We ran DFT-r2SCAN on the (11-26) surface of rhombohedral Li2ZrTeO6 in R3 and found that its surface energy is 1.43 J/m2.